{"compound": "Hf2Ru", "space_group": "P-3m1", "method": "MACE-MPA-0 (machine-learned potential)", "lowest q = 0 optical phonon frequency ν_opt (minus sign if imaginary) [cm⁻¹]": 84.64}